First-principles data

monoclinic HfO2, tantalum–barium defect pair (Ta_Hf–Ba_Hf), charge state -2, total spin 1/2, approximate point group C1 by r2SCAN on HSE06 geometries → net spin on all the Ba atoms 0.00 electrons, net spin on all the Hf atoms 0.11 electrons, net spin on all the O atoms 0.26 electrons, net spin on all the Ta atoms 0.63 electrons